A (110) film of LiAg (about 11 Å thick, with Gd for the outermost Li) was studied in PBEsol (remark: doubtful), where its density of states within about 0.2 eV of the Fermi level equals 0.840 states/eV per atom and its spin polarisation near the Fermi level equals -27.42 %.